DFT results

According to r2SCAN meta-GGA, a (001)-oriented RuB2-type OsB2 surface (Os termination above 2 B) has a surface energy of 3.10 J/m².